Computed values

Compound & Symmetry & Functional & Mean Ga-site bond distance (CN = 12) [angstrom] \\
\hline
Mg$_2$HgIn$_2$Ga & Pm & DFT-PBEsol & 3.163 \\